Simulation summary

crystal  case  method  remark  initial-state chemical shift of the Ga 1s binding energy from its mean in the defect-free film [eV]  initial-state ΔBE(Ga 1s) vs. the same atom without the defect [eV]
In-Ga-Zn oxide (amorphous, 1:4:1 metal atomic ratio)  Ga atom (bonded to 5 O; to 4 O without the defect; 2.70 Å from the defect) at interstitial H (charge -1; as a hydroxyl; nearest metals Zn at 2.4 Å, Ga at 2.4 Å, Ga at 2.4 Å, Ga at 2.5 Å and Ga at 2.7 Å)  DFT (r2SCAN)  not checked against measurements; a learned potential made the glass; metals trap two of the electrons, and in HSE06 such forms are almost never as stable as charge +1; includes a lasting rearrangement of the glass; without the cell's charged background, about 0.2 eV higher per unit of positive charge; with the core hole its sign may differ  -0.17  -0.32
non-crystalline In-Ga oxide of metal composition In:Ga = 1:5  Ga atom (bonded to 5 O; 3.62 Å from the defect) at an O vacancy holding two H (charge 0; as two H on metals; the missing O was bonded to 3 Ga; nearest metals Ga at 2.0 Å, Ga at 2.1 Å, Ga at 2.5 Å, Ga at 3.4 Å and In at 3.5 Å)  DFT (r2SCAN)  not checked against measurements; a learned potential made the glass; with the core hole its sign may differ  -0.37  -0.05
non-crystalline In-Ga oxide of metal composition In:Ga = 1:2  Ga atom (bonded to 4 O; 2.00 Å from the defect) at an O vacancy holding one H (charge -1; as H on metal; the missing O was bonded to 3 Ga; nearest metals Ga at 2.0 Å, Ga at 2.0 Å, Ga at 2.6 Å, In at 3.2 Å and Ga at 3.3 Å)  DFT (r2SCAN)  not checked against measurements; a learned potential made the glass; metals trap two of the electrons, and in HSE06 such forms are almost never as stable as charge +1; without the cell's charged background, about 0.2 eV higher per unit of positive charge; with the core hole its sign may differ  -0.28  -0.27
non-crystalline Ga-Zn oxide of metal composition Ga:Zn = 5:1  Ga atom (bonded to 4 O; 2.71 Å from the defect) at an O vacancy holding two H (charge 0; as two H on metals; the missing O was bonded to 3 Ga; nearest metals Ga at 1.7 Å, Ga at 1.9 Å, Ga at 2.1 Å, Zn at 2.9 Å and Ga at 3.0 Å)  DFT (r2SCAN)  not checked against measurements; a learned potential made the glass; with the core hole its sign may differ  -0.14  0.04